Simulation summary

Calculations on the (101̄0) FeMg₂BaH₈ surface (No. 164) (3.9-Å-thick slab) with hybrid DFT (HSE06) yield an electron affinity χ of 1.5 eV.
Calculations on the (112̄0) Ca₂AsI surface (No. 166) (10.8-Å-thick slab) with r2SCAN+rVV10 yield an electron affinity χ of 2.4 eV.
Calculations on the (0001) AgPt₂Te₃ surface (No. 164) (5.2-Å-thick slab) with DFT (r2SCAN) yield an electron affinity χ of 4.2 eV.
Calculations on the (001) surface of Ti2GeO6 (P42/mnm) (17.6 Å film) with hybrid DFT (HSE06) yield an electron affinity χ of 3.9 eV.
With DFT (LDA), we obtain for the (100) PbBa₂F₆ surface (No. 71) (8.6-Å-thick slab) an electron affinity χ of 0.7 eV.
With DFT-PBEsol, we obtain for the (100) Hg₄CdSe₄Te surface (No. 119) (8.8-Å-thick slab) an electron affinity χ of 4.6 eV.
With DFT-PBEsol, we obtain for the (11-20) surface of SrCaCu2P2 (P-3m1) (6.0 Å film) an electron affinity χ of 3.5 eV.
Calculations on V_Zr⁰ in a sheet of ZrHfSSe₃ (supercell of 48 atoms) with DFT (r2SCAN) (remark: doubtful) yield an electron affinity χ of 4.9 eV.
Calculations on the (001) surface of PbTe2 (Pnnm) (11.8 Å film) with HISS+SOC yield an electron affinity χ of 4.4 eV.
With HSEsol, we obtain for the (112̄0) Be₂MgP₂ surface (No. 164) (5.4-Å-thick slab) an electron affinity χ of 4.4 eV.
With hybrid DFT (HSE06), we obtain for the (110) surface of KAg3Te2 (C2/m) (4.3 Å film) an electron affinity χ of 2.4 eV.
Calculations on the (010) Zn₂CdTe₃ surface (No. 44) (6.6-Å-thick slab) with r2SCAN+D4 yield an electron affinity χ of 3.7 eV.
With GAM, we obtain for the (010) TaVO₄ surface (No. 14) (4.7-Å-thick slab) an electron affinity χ of 5.1 eV.
With hybrid DFT (HSE06), we obtain for the (110) surface of CaAg2TeSe4 (Imma) (11.3 Å film) an electron affinity χ of 4.9 eV.
With hybrid DFT (HSE06), we obtain for a (100) slab of KGeF₃ (thickness: approx. 14 Å, indexing: ordered cell, substitution: Rb for outermost K) an electron affinity χ of 1.0 eV.
With hybrid DFT (HSE06), we obtain for the (001) Ga₂InSc₂N₅ surface (No. 12) (9.9-Å-thick slab) an electron affinity χ of 4.3 eV.
Calculations on the (100) surface of Cs2SnBrI3 (Immm) (11.5 Å film) with HISS yield an electron affinity χ of 3.1 eV.
Calculations on the (101) calcium tungstate surface (No. 88) (4.7-Å-thick slab) with hybrid DFT (HSE06) yield an electron affinity χ of 1.7 eV.
With DFT-PBEsol, we obtain for the (112̄0) Al₂In₂NP₃ surface (No. 156) (9.6-Å-thick slab) an electron affinity χ of 4.5 eV.
Calculations on Al_Ga (site 3 of 3) in a sheet of ordered In₀.₂₅Ga₀.₇₅Se (site fraction 1/12) with vdW-DF3-opt2 yield an electron affinity χ of 4.4 eV.
With DFT (LDA), we obtain for S_Te⁰ (site 4 of 4) in a sheet of Ga₆Te₄SeS (supercell of 60 atoms) (remark: doubtful) an electron affinity χ of 4.0 eV.
With HSEsol, we obtain for a 2D form of HfSn₂SiO₆ (No. 146) (1-layer slab) an electron affinity χ of 1.5 eV.
Calculations on the (010) Pd₃Rb₂S₄ surface (No. 70) (5.4-Å-thick slab) with DFT-PBEsol yield an electron affinity χ of 3.5 eV.
With DFT (r2SCAN), we obtain for the (100) Pb₃SSeTe surface (No. 12) (13.0-Å-thick slab) an electron affinity χ of 3.6 eV.